{"formula": "Mo-site-doped 2H-MoS2 (P63/mmc) with an atomic ratio Nb/(Mo + Nb) of 3.12% (5.8×10²⁰ cm⁻³)", "case": "layered bulk, neutral dopants in a periodic supercell, undoped r2SCAN+rVV10 lattice parameters, without SOC", "xc": "r2SCAN on r2SCAN+rVV10 geometries", "remark": "the same calculation in HSE06 missed its lab check", "computed Δ(EC − EV) of the pristine host with the same density p of jellium-compensated holes [eV]": 0.007, "hole optical mass in the jellium-doped pure host at equal carrier density [mₑ]": 0.848, "unscreened plasma energy of the pristine host with as many holes and a uniform compensating background charge [eV]": 0.968}